r2SCAN+rVV10 run on LaI₃ (space group Cmcm, No. 63) finished: stiffness matrix element C44 = 6.7 GPa, stiffness matrix element C55 = 20.1 GPa, stiffness matrix element C66 = 10.1 GPa
r²SCAN run on SrRhZn₃ (space group P4/nmm, No. 129) finished: stiffness matrix element C11 = 68.5 GPa, stiffness matrix element C12 = 51.0 GPa, stiffness matrix element C13 = 53.3 GPa, stiffness matrix element C33 = 138 GPa, stiffness matrix element C44 = 20.4 GPa, stiffness matrix element C66 = 53.0 GPa
r²SCAN run on Ca4FeNi2C5 (space group C2/m) finished: stiffness matrix element C46 = 1.9 GPa
r²SCAN run on Rb₂Be₂Si₂O₇ (space group Pnn2, No. 34) finished: stiffness matrix element C11 = 150 GPa, stiffness matrix element C12 = 37.8 GPa, stiffness matrix element C13 = 21.3 GPa, stiffness matrix element C22 = 55.3 GPa, stiffness matrix element C23 = 35.3 GPa, stiffness matrix element C33 = 139 GPa
r²SCAN run on Y₄PdCu₃ (space group Pmm2, No. 25) finished: stiffness matrix element C44 = 30.0 GPa, stiffness matrix element C55 = 12.4 GPa, stiffness matrix element C66 = 34.0 GPa
r2SCAN+rVV10 run on ordered Sr₀.₅Ca₀.₅Se (space group P4/mmm, No. 123) finished: stiffness matrix element C11 = 91.8 GPa, stiffness matrix element C12 = 40.8 GPa, stiffness matrix element C13 = 16.6 GPa, stiffness matrix element C33 = 117 GPa, stiffness matrix element C44 = 25.5 GPa, stiffness matrix element C66 = 49.6 GPa
r²SCAN run on Y₄Fe₃Ga₁₆ (space group P4/mmm, No. 123) finished: stiffness matrix element C11 = 154 GPa, stiffness matrix element C12 = 54.8 GPa, stiffness matrix element C13 = 46.3 GPa, stiffness matrix element C33 = 165 GPa, stiffness matrix element C44 = 52.8 GPa, stiffness matrix element C66 = 70.9 GPa
r²SCAN run on ZrPdAu₂ (space group Pmmn, No. 59) finished: stiffness matrix element C44 = 68.1 GPa, stiffness matrix element C55 = 44.7 GPa, stiffness matrix element C66 = 40.8 GPa